## an O vacancy with added NH near the interface of amorphous SiO2 on amorphous InGaZnO4 (model 2), 6.6 Å into the amorphous InGaZnO4 from interface 1
DFT-r2SCAN results
remark: one site in one model; the passivant doesn't stay bonded at the defect; its depth differs with its charge; not checked against measurements
binding energy (positive if bound) relative to a free NH radical, charge +1 before and after: 4.74 eV

## (101)-oriented alpha-cristobalite SiO₂ with 4.9 Q3 Si-OH surface sites per nm², band of the Si-O stretch of OH bonded to Si (mixed with the bend of OH bonded to Si; motion of the slab's own bonds; 8 modes per cell) at the reacting site before the step O-H* + HfI4 → O-HfI3* + HI, supercell cross-section 1.6 nm²
DFT-PBEsol results
remark: not checked against measurements; rough, from few k-points
IR intensity per cell summed over both in-plane directions: 960 km/mol

## short-circuited Pd(110)/Hf₀.₅Zr₀.₅O₂(001)/Pd(110) capacitor with a polar Pca2_1 film, 8 cation planes thick, ordered alloy, fcc Pd strained to fit the film, abrupt single-domain model, polarization counted from cubic fluorite, polarized from bottom to top, with one O moved from the film's outermost layer into the electrode at the bottom interface, one per 79 Å², neutral cell, planes counted from the interface that the polarization points away from
r²SCAN+rVV10 results
remark: not checked against measurements; an electrode reconstructed; the defect may be spread over several sites
defect-induced band-edge shift in cation plane 1 (referenced to E_F): -0.30 eV
defect-induced band-edge shift in cation plane 2 (referenced to E_F): -0.45 eV
defect-induced band-edge shift in cation plane 3 (referenced to E_F): -0.40 eV
defect-induced band-edge shift in cation plane 4 (referenced to E_F): -0.29 eV
defect-induced band-edge shift in cation plane 5 (referenced to E_F): -0.20 eV
defect-induced band-edge shift in cation plane 6 (referenced to E_F): -0.12 eV

## alpha-Al2O3 (space group R-3c), Hf on Al's site next to a vacancy of Al, charge -2, atom: Hf with 6 O at 1.89 to 2.24 Å, part of the defect
PBEsol ΔSCF on r²SCAN geometries results
remark: such values missed their lab check, which had only other elements; the frozen core may make Hf's shifts 10 to 20% too large
ΔE_B(Hf 4f) relative to Hf_Al (q = +1): -1.15 eV

## α-Ge, substitutional W, at the measured lattice, charge -1, spin 1/2, about D2d symmetry, nucleus: Ge with 4 Ge at 2.45 Å, 4.01 Å from the atom with the most spin, mean of 4 alike
PBEsol on HSE06 geometries results
net unpaired spin inside the atomic Voronoi polyhedron: 0.021 electrons

## an extra Nb atom in amorphous Ti37Al27C36, relaxed from the largest voids, mean over sites
PBEsol on r²SCAN geometries results
remark: not checked against measurements; a learned potential made the glass; an estimate, as the glass settled further at some sites
incorporation energy with respect to bulk Nb: 0.00 eV

## Mg atom dissolved interstitially in amorphous MoN, relaxed from the largest voids, site-averaged
DFT-r2SCAN results
remark: not checked against measurements; a learned potential made the glass; the glass settled further at some sites
incorporation energy with respect to bulk Mg: -0.93 eV

## hydroxylated m-ZrO₂(1̄11) slab carrying 4.5 bridging OH groups per square nanometre, reaction O-Ti(NMe2)3* + H2O → O-Ti(NMe2)2(OH)* + HNMe2 (co-reactant's ligand exchange; following O-H* + Ti(NMe2)4 → O-Ti(NMe2)3* + HNMe2; the grafted Ti is bonded to two O of the surface), slab area 1.33 nm² per cell
r²SCAN+rVV10 results
ZPE(TS) − ZPE(adsorbed reactants): -0.11 eV
zero-point correction to E_TS − E(separated reactants): 0.01 eV
ΔE_ZPE for reactant adsorption before reaction: 0.12 eV
ZPE contribution to ΔE_rxn (separated products relative to separated reactants): 0.05 eV

## uncovered (111) face of copper, surface Cu atom (bonded to 9 Cu, and to N of the adsorbate; 0.1 Å above the adsorbate-free surface's top heavy atom; one of 2 alike) beside the adsorbed product of the step NH2* → NH* + H* (earlier: NH2 is adsorbed alone), areal coverage of 1.14 per square nanometer
r²SCAN ΔSCF on r²SCAN+rVV10 geometries results
remark: the product may have lower forms
Cu 2p3/2 binding energy (referenced to the Fermi level, calibrated to one measured line): 932.55 eV
Cu 2p3/2 BE shift from the substrate signal: -0.25 eV
Cu 2p3/2 initial-state shift vs. the substrate line: 0.04 eV
final-state contribution to the Cu 2p3/2 core-level shift relative to the substrate peak: -0.29 eV

## a regular Ge-Ge bond near the interface of nitrided GeO2 on Ge(001), 1.1 Å into the Ge from interface 2, at a site bonded to 3 Ge + 1 N
DFT-HSE06 results
remark: one site in one model
net spin polarization N↑ − N↓ in charge state +2: 0.00 μ_B
shortest distance across the site, Ge-Ge (charge state +2): 4.50 Å

## Si•(Si₂Ge) dangling bond near the SiO₂/Si₀.₅Ge₀.₅(001) interface with the Si₀.₅Ge₀.₅ held to the Si in-plane lattice, 0.8 Å into the Si0.5Ge0.5 from interface 2, total charge 0, reaction: Si• + NH3 → Si-NH2 + H
DFT-r2SCAN results
remark: one path at one site in one model; the bonds that change differ from those named; the released atom ends up bonded, not free; only H's modes are counted; not checked against measurements
forward-barrier shift from zero-point motion with hydrogen: -0.214 eV
zero-point energy of the transition state minus that of the reactant state, with deuterium: -0.151 eV
ZPVE correction to the reverse reaction barrier with H: -0.089 eV
ΔE_ZPE,rev (D): -0.063 eV
ZPE(final state) − ZPE(initial state), H isotope: -0.125 eV
ΔE_ZPE (reaction, D): -0.088 eV

## Al,H-codoped polar orthorhombic Hf₀.₅Zr₀.₅O₂ (Pca2₁) with Al on 6.25% of cation sites and H on 3.12% of anion sites, zero stress, single Hf₁₅Zr₁₅Al₂O₆₂H₂ SQS, lowest-energy unconstrained switching path found, 32 f.u. reversed
HSE06 on r²SCAN+rVV10 geometries results
remark: not checked against measurements
polarization switching barrier: 39.4 meV per formula unit

## single-layer MoS₂ with an amorphous SiO₂ overlayer, O atom (bonded to 2 Si at 1.61 Å with an angle of 137°; 5.3 Å from the defect's centre; 6.5 Å into the amorphous SiO2 from the interface) at an O vacancy (charge 0; 1.8 Å into the amorphous SiO2 from the interface) in a stack
PBEsol ΔSCF on HSE06+D3(BJ) geometries results
remark: atoms' shifts narrowly missed their lab check; one small model of the interface
core-level shift (CLS) of O 1s from its mean binding energy inside the pristine (defect-free) amorphous SiO₂: 0.05 eV
ΔE_init(O 1s) relative to the mean binding energy inside defect-free a-SiO₂: 0.03 eV
final-state term in ΔE_B(O 1s), taking the interior mean of the defect-free amorphous SiO₂ as zero: 0.02 eV

## regular N atom (as a self-trapping site) near the interface of SiO2 on Si3N4, z = 6.2 Å into a-Si₃N₄ (z = 0 at interface 2), bonding neighbors: 3 Si
HISS results
remark: one site in one model; the glass itself may hold the carrier; the carrier is trapped on other atoms nearby; the same calculation in HSE06 missed its lab check
ε(+1/0) − E_VBM, a-Si₃N₄: 0.32 eV

## 4H-SiC(0001), with one H on each top Si atom, band of the Si-H stretch of SiH bonded to three C (5 modes per cell) at the reacting site before the step Si-H* + Hf(NMe2)4 → Si-Hf(NMe2)3* + HNMe2, 1.0 nm² cell
DFT-PBEsol results
average interatomic distance in the bonds that stretch: 1.505 Å

## hexagonal hafnium boride (HfB₂) (space group P6/mmm), Ag diffusing by the vacancy mechanism, at a Hf lattice site with a paired Hf vacancy, rich limits bounded by the pure elements or by spontaneously forming vacancies, no competing compounds included
optB86b-vdW on r²SCAN geometries results
remark: the same calculation in r2SCAN missed its lab check; may not be converged with the cell's size; diffusion in real samples may be far faster
E_a for diffusion, equilibrium c_v, Hf-rich: 9.81 eV
E_a for diffusion, equilibrium c_v, B-rich: 6.68 eV

## pristine MgO(100), surface Mg atom (bonded to 5 O, and to O of the adsorbate; 0.1 Å above the adsorbate-free surface's top heavy atom) beside intact adsorbed AlMe2(OiPr), areal coverage of 0.71 per square nanometer
PBEsol ΔSCF on r²SCAN+rVV10 geometries results
remark: its lab check passed, but had no case like this; its calibration, in a metal, may not carry over
E_B(Mg 2p3/2) (adsorbate-free surface E_vac = 0, calibrated to one experimental line): 53.39 eV

## loss of one H atom from adsorbed (CH₃)₂NNH₂ to the Mo(110) surface, leaving CH₃N(CH₂)NH₂* and H*, at a bromine precoverage of 5.3 atoms per nm², cell cross-section 1.12 nm^2
RPBE//rev-vdW-DF2 results
remark: any barrier to entering the layer is left out
E_TS − E(gas-phase reactant): 0.99 eV

## H grain-boundary diffusion in the (112̄3)[11̄00] symmetric tilt GB of HCP Ru
RPBE results
remark: the same calculation in r2SCAN missed its lab check
energy change on segregation from the lowest-energy site in bulk Ru (negative if energetically favourable): -0.19 eV

## tetragonal titanium oxide (TiO₂) (space group I4₁/amd), cleavage fracture on (101) planes, anatase, split between layers spaced 1.18 Å apart, with O as the outermost layer on each side
DFT-r2SCAN results
decohesion energy without relaxation at a separation of 0.15 Å beyond the equilibrium interplanar spacing: 0.158 J/m2
decohesion energy without relaxation at a separation of 0.3 Å beyond the equilibrium interplanar spacing: 0.487 J/m2
decohesion energy without relaxation at a separation of 0.38 Å beyond the equilibrium interplanar spacing: 0.686 J/m2
decohesion energy without relaxation at a separation of 0.45 Å beyond the equilibrium interplanar spacing: 0.860 J/m2
decohesion energy without relaxation at a separation of 0.6 Å beyond the equilibrium interplanar spacing: 1.214 J/m2
decohesion energy without relaxation at a separation of 0.8 Å beyond the equilibrium interplanar spacing: 1.615 J/m2

## interstitial Si near the interface of Si4O5N2 on Si(001), 0.3 Å into the amorphous Si4O5N2 from interface 1, bonded to 1 N + 3 Si at charge +2, bonded to 1 O + 2 Si at charge -2, Fermi level at the VBM of Si, against Si
DFT-HSE06 results
remark: one site in one model; includes a wider rearrangement of the stack; the defect moves or rebonds away from this site; not converged with the cell's size; not checked against measurements
formation energy (q = +2): 1.51 eV
formation energy (q = +1): 1.79 eV

## cubic Y2O3 (space group Ia-3), Cu on Y's site, charge +2, spin 1, on the Y site with 6 O at a mean 2.28 Å, about C1 symmetry, nucleus: O with 4 Y at 2.24 to 2.33 Å, 2.8 Å from the atom with the most spin
DFT-HSE06 results
remark: a lower, rearranged state exists
principal component of A(¹⁷O) with the smallest absolute value: 1.02 MHz
¹⁷O A-tensor eigenvalue of intermediate magnitude: 1.37 MHz
largest-magnitude principal value of the ¹⁷O hyperfine tensor: -8.72 MHz
core-polarisation term of the isotropic ¹⁷O HFCC: 2.72 MHz

## cubic Al-Sc compound Al₃Sc (space group Pm3̄m), Zr randomly substituted for Sc, 23% of Sc sites, equivalent to 5.8 per 100 total lattice sites, no thermal vibrations, isotropic average
PBEsol + Kubo-Greenwood results
remark: the extrapolation to zero broadening is over 20% unsure
ρ_res: 6.3 μΩ·cm
concentration-normalised residual resistivity of the defects: 1.1 μΩ cm per % of sites

## HF₂⁻ attack on a Si(GeH₃)(OH)F-GeH₃ cluster representing SiGe with Si–Ge bond rupture in aqueous medium, associative pathway, 3 additional explicit waters, etchant concentration 1 mol/L
ωB97M-V/C-PCM//B3LYP-D4 results
remark: this method missed its lab check; the vibrations don't confirm a saddle
ΔG_TS2 relative to the free reactants (Si-Ge breaking, T = 25 °C): 36.1 kJ mol⁻¹